Formula & Case & Theory & Remark & Result \\
\hline
bare W(110) & reaction Hf(MeCp)2Me(OMe) → C14H19HfO* + H* (by C-H scission; Hf(MeCp)2Me(OMe) = methoxo(methyl)bis(methylcyclopentadienyl)hafnium) at a full inhibitor layer of 3-hexyne (bound by hexyne → C6H9* + ½ H2; 3.4 per nm²), less one molecule per cell,, 1.48 nm² cell, gas at 10 Pa & transition-state theory on rev-vdW-DF2//r2SCAN+rVV10 & not checked against measurements; an unconfirmed saddle; with estimated vibrations & Arrhenius activation energy at 250 °C, relative to the adsorbed state 0.88 eV; base-10 logarithm of the unimolecular rate constant from the adsorbed state in s⁻¹ at 250 °C 2.2; common logarithm of the rate coefficient for the reverse process (per second) at 250 °C 3.7; log10 of the reactive sticking coefficient at 250 °C -9.7 \\
methylated a-SiO₂ representing SiOCH, with surface densities of 2.8 nm⁻² for Si-CH₃ and 1.4 nm⁻² for OH & reaction O-H* + Ru(EtCp)2 → O-Ru(EtCp)* + EtCpH (Ru(EtCp)2 = bis(ethylcyclopentadienyl)ruthenium) at a full inhibitor layer of bis(dimethylamino)dimethylsilane (bound by SiMe2(NMe2)2 + H* → SiC4H12N* + C2H7N; 0.7 per nm²), surface cell area 1.45 nm², p = 10 Pa & transition-state theory on ωB97M-V//r2SCAN+rVV10 & not checked against measurements; an unconfirmed saddle; one patch of a glass that a learned potential made; the slab may have a lower form; with estimated vibrations & Arrhenius activation energy at 250 °C, relative to the adsorbed state 2.67 eV; base-10 logarithm of the unimolecular rate constant from the adsorbed state in s⁻¹ at 250 °C -12.6; common logarithm of the rate coefficient for the reverse process (per second) at 250 °C 6.9; log10 of the reactive sticking coefficient at 250 °C -23.5 \\
amorphous Si3N4 with 4.3 NH2 and 4.3 NH per nm² & reaction Ru(tmm)(CO)3 → Ru(tmm)(CO)2* + CO (Ru(tmm)(CO)3 = tricarbonyl(trimethylenemethane)ruthenium), 1.16 nm² cell, gas at 10 Pa & transition-state theory on rev-vdW-DF2//r2SCAN+rVV10 & this method missed its lab check on sticking probabilities; its edge-sharing tetrahedra may be unusually reactive; one patch of a glass that a learned potential made; the slab has a lower form & Arrhenius activation energy at 250 °C, relative to the adsorbed state 1.54 eV; base-10 logarithm of the unimolecular rate constant from the adsorbed state in s⁻¹ at 250 °C -1.9; common logarithm of the rate coefficient for the reverse process (per second) at 250 °C 5.9; log10 of the reactive sticking coefficient at 250 °C -14.4 \\
a-Al₂O₃ (7.2 OH/nm²) & reaction O-H* + MoCl5 → O-MoCl4* + HCl at a full inhibitor layer of HCOOH (bound by HCOOH + OH* → CHO2* + H2O; 4.5 per nm²), surface cell area 1.11 nm², p = 10 Pa & transition-state theory on rev-vdW-DF2//r2SCAN+rVV10 & not checked against measurements; an unconfirmed saddle; one patch of a glass that a learned potential made; other bonds change too; the slab has a lower form; with estimated vibrations & Arrhenius activation energy at 400 °C, relative to the adsorbed state 2.27 eV; base-10 logarithm of the unimolecular rate constant from the adsorbed state in s⁻¹ at 400 °C -3.8; common logarithm of the rate coefficient for the reverse process (per second) at 400 °C 7.0; log10 of the reactive sticking coefficient at 400 °C -13.6 \\
amorphous HfO2 with 6.7 OH per nm² & reaction O-H* + HfCl4 → O-HfCl3* + HCl at a full inhibitor layer of iodoethane (bound by EtI → C2H5* + I*; 1.7 per nm²), 1.19 nm² cell, gas at 10 Pa & transition-state theory on optB88-vdW//r2SCAN+rVV10 & not checked against measurements; one patch of a glass that a learned potential made; with estimated vibrations & Arrhenius activation energy at 250 °C, relative to the adsorbed state 1.06 eV; base-10 logarithm of the unimolecular rate constant from the adsorbed state in s⁻¹ at 250 °C 2.9; common logarithm of the rate coefficient for the reverse process (per second) at 250 °C 9.4; log10 of the reactive sticking coefficient at 250 °C -0.1 \\
bare Cu(111) & reaction Ru(EtCp)2 → C14H17Ru* + H* (by C-H scission; Ru(EtCp)2 = bis(ethylcyclopentadienyl)ruthenium) at a full inhibitor layer of butylphosphonic acid (bound by BuPO3H2 → PC4H10O3* + ½ H2; 5.4 per nm²), 1.48 nm² cell, gas at 10 Pa & transition-state theory on rev-vdW-DF2//r2SCAN+rVV10 & not checked against measurements; a surface atom is drawn up, over an unknown barrier; from a constrained structure, not a true saddle; with estimated vibrations & Arrhenius activation energy at 250 °C, relative to the adsorbed state 3.18 eV; base-10 logarithm of the unimolecular rate constant from the adsorbed state in s⁻¹ at 250 °C -16.7; log10 of the reactive sticking coefficient at 250 °C -31.0 \\
pristine TiN(100) & reaction HfCl4 → HfCl3* + Cl* at a full inhibitor layer of butanethiol (bound by BuSH → C4H9S* + ½ H2; 5.6 per nm²), surface cell area 1.78 nm², p = 10 Pa & transition-state theory on optB88-vdW//r2SCAN+rVV10 & not checked against measurements; from a constrained structure, not a true saddle; the inhibitors move aside, over an unknown barrier; the reference layer relaxed to a lower form; the top may be a constrained point on the way into the layer; with estimated vibrations & Arrhenius activation energy at 250 °C, relative to the adsorbed state 2.64 eV; base-10 logarithm of the unimolecular rate constant from the adsorbed state in s⁻¹ at 250 °C -13.8; log10 of the reactive sticking coefficient at 250 °C -27.2 \\
hydroxylated m-ZrO₂(1̄11) surface (4.5 bridging OH/nm²) & reaction O-H* + HfCl4 → O-HfCl3* + HCl at a full inhibitor layer of aniline (bound by aniline + OH* → C6H6N* + H2O; 2.3 per nm²), less one molecule per cell,, surface cell area 1.33 nm², p = 10 Pa & transition-state theory on ωB97M-V//r2SCAN+rVV10 & not checked against measurements; from a constrained structure, not a true saddle; the true top may be higher; with estimated vibrations & Arrhenius activation energy at 250 °C, relative to the adsorbed state 1.10 eV; base-10 logarithm of the unimolecular rate constant from the adsorbed state in s⁻¹ at 250 °C 2.5; log10 of the reactive sticking coefficient at 250 °C 0.0 \\
bare Ru(0001) & reaction C6H15O3Si* + H2O → Si(nPr)(OMe)3 + OH* at a full inhibitor layer of trimethoxy(propyl)silane (bound by Si(nPr)(OMe)3 → SiC6H15O3* + ½ H2; 1.9 per nm²), 1.57 nm² cell, gas at 10 Pa & transition-state theory on r2SCAN+rVV10 & this method missed its lab check on layers' densities and losses & Arrhenius activation energy at 250 °C, relative to the adsorbed state 0.88 eV; log10(ν / s⁻¹) of the reaction out of the adsorbed state at 250 °C 12.5; base-10 logarithm of the unimolecular rate constant from the adsorbed state in s⁻¹ at 250 °C 4.1; common logarithm of the rate coefficient for the reverse process (per second) at 250 °C 1.1; Arrhenius-form activation energy for release of the gaseous product from the surface at 250 °C 1.23 eV; log10(A_des / s⁻¹) for the gaseous product at 250 °C 20.5 \\